DFT results

[spin-polarised G0W0 from HSE06] Bi2NiO6 (bismuth nickel oxide) in P4_2/mnm, start: HSE06: margin from the conduction edge up to the lowest empty d level by G0W0 from HSE06 = 4.81 eV
[spin-polarised G0W0 from HSE06] manganese tungstate in P2/c, start: HSE06: margin from the conduction edge up to the lowest empty d level by G0W0 from HSE06 = 0.00 eV
[spin-polarised G0W0 from HSE06] jacobsite (manganese ferrite), start: HSE06: margin from the conduction edge up to the lowest empty d level by G0W0 from HSE06 = 0.00 eV